Simulation summary

CuCd2Zn3O6 [R3]; PBEsol+SOC; net spin moment: 0.08 Bohr magnetons per atom
rhombohedral BiFeO3 [R3c, rhombohedral], -1.5% uniaxial strain along [0001]; DFT (PBEsol); net spin moment: 0.00 Bohr magnetons per atom; vs observed: BiFeO3 (perovskite): saturation moment per atom 0.01 μB (in a saturating field, 5 K, weak ferromagnetism of canted antiferromagnet, epitaxial film, SQUID magnetometry)
Fe3GaSi2 [P6/mmm, hexagonal], +1.6% biaxial strain in the (0001) plane, other dimensions held; r2SCAN meta-GGA; net spin moment: 0.00 Bohr magnetons per atom
FeCo5 [P-62m, hexagonal]; DFT (PBEsol); net spin moment: 1.70 Bohr magnetons per atom
D03 Fe3Ga [Fm-3m], at 4 GPa; r2SCAN meta-GGA; net spin moment: 1.90 Bohr magnetons per atom
Mg3Mn2HgS6 [P3m1, trigonal]; PBEsol+SOC (remark: not the ground state); net spin moment: 0.83 Bohr magnetons per atom
Mn2NiSi [P4/mmm]; DFT (PBEsol); net spin moment: 0.95 Bohr magnetons per atom
Ti4Co3Cu [Pmmm, orthorhombic]; r2SCAN+rVV10 (remark: doubtful); net spin moment: 0.22 Bohr magnetons per atom
Co2B [I4/mcm, tetragonal], at 8 GPa; HSE06 hybrid DFT; net spin moment: 0.97 Bohr magnetons per atom; vs observed: Co2B (I4/mcm) at ambient pressure: saturation moment per atom 0.507 μB (printed per 3d atom)
Mo2PdTe3Se3 [R3, rhombohedral]; rVV10 (remark: doubtful); net spin moment: 0.06 Bohr magnetons per atom
TiVO3 [R3c, rhombohedral]; HSE06 hybrid DFT (remark: not the ground state); net spin moment: 0.60 Bohr magnetons per atom
Cu3Au-type MnNi3, -2% uniaxial strain along [001]; TM; net spin moment: 1.28 Bohr magnetons per atom; vs observed: unstrained MnNi3 (Cu3Au type, Pm-3m): saturation moment per atom 1.1 μB (0 K, ordered)
Eu2Au4ZnGaIn2 [C222]; r2SCAN meta-GGA; net spin moment: 1.41 Bohr magnetons per atom
PtCo2NiGe2 [Pmm2, orthorhombic]; rev-vdW-DF2; net spin moment: 0.22 Bohr magnetons per atom
CrNb2CN2 [Immm, orthorhombic]; DFT-LDA; net spin moment: 0.00 Bohr magnetons per atom
SmNi2P2 [Fmmm, orthorhombic], +1% biaxial strain in the (001) plane; DFT (PBEsol); net spin moment: 0.00 Bohr magnetons per atom
O [P42/mnm, tetragonal]; DFT-LDA; net spin moment: 0.97 Bohr magnetons per atom
MnPtNi4 [Cmmm, orthorhombic], +1.5% uniaxial strain along [100]; AM05; net spin moment: 1.04 Bohr magnetons per atom
TiV2Sn [Ama2, orthorhombic], on the lattice of TiNb2Sn; r2SCAN meta-GGA (remark: doubtful); net spin moment: 0.62 Bohr magnetons per atom
Fe2AlGe [P4/mmm, tetragonal]; optB86b-vdW; net spin moment: 0.03 Bohr magnetons per atom
CuMnAs [P4/nmm, tetragonal]; HSE06 hybrid DFT (remark: not the ground state; doubtful: it relaxed to a cell whose proportions differ from the given one's by over 8%); net spin moment: 1.62 Bohr magnetons per atom
Co3Pd [Immm, orthorhombic]; vdW-DF-cx; net spin moment: 1.38 Bohr magnetons per atom
MnFe2Co [R-3m, rhombohedral]; HSE06 hybrid DFT; net spin moment: 3.01 Bohr magnetons per atom
Rb2RuBr6 [Fm-3m, cubic]; r2SCAN meta-GGA; net spin moment: 0.22 Bohr magnetons per atom